| formula | symmetry | case | theory | calculated bandgap energy [eV] |
|---|---|---|---|---|
| SbAlB2P4 | P3m1, trigonal | - | HSE06 | 0.00 |
| Ta4NbSe10 | Cm, monoclinic | - | HSE06+D3(BJ) | 0.00 |
| PbSi2Ge3 | C222, orthorhombic | - | GGA-PBEsol | 0.00 |
| MoPd4 | R-3m | - | HSE06 | 0.00 |
| cupric sulfide (CuS) | C2/m, monoclinic | - | HSE06 | 0.00 |
| Ga6PAs5 | Cm | -3% biaxial strain in the (010) plane | r²SCAN | 1.06 |
| SbGaO2Se | P4mm, tetragonal | ε_biax = +1.5% in the (001) plane | r²SCAN0 | 2.23 |
| Cr2CdC | R3m, rhombohedral | lattice fixed to that of Cr2AlC | r²SCAN+rVV10 | 0.00 |